Simulation summary

Calculations on MgFe2O5 (space group Cmcm) with r2SCAN+U yield a total magnetic moment per atom of 0.00 Bohr magnetons per atom.
With r2SCAN+rVV10, we obtain for Ba$_{2}$Rh$_{2}$GeSi (space group P4mm) an ε$_{2}$^inter(0.5 eV) of 15, an ε$_{2}$^inter(0.75 eV) of 22, an ε$_{2}$^inter(1 eV) of 27, an ε$_{2}$^inter(1.25 eV) of 23, an ε$_{2}$^inter(1.5 eV) of 18 and an ε$_{2}$^inter(2 eV) of 9.5.
Calculations on Cs$_{2}$PbNp$_{2}$Se$_{6}$ (cesium lead neptunium selenide) (space group C2/m) with r2SCAN+rVV10 yield an electron band mass of 30.00 m_0.
Calculations on intermetallic LaPd$_{2}$Al$_{2}$ (space group I4/mmm) with r2SCAN meta-GGA yield a number of electrons in occupied 5d states per La atom of 2.0, a lanthanum 5d band centre (filled states only, Fermi level at zero) of -2.29 eV, a number of electrons in occupied 4f states per La atom of 0.2, a lanthanum 4f band centre (filled states only, Fermi level at zero) of -1.80 eV, a number of electrons in occupied 4d states per Pd atom of 9.3 and a palladium 4d band centre (filled states only, Fermi level at zero) of -3.72 eV.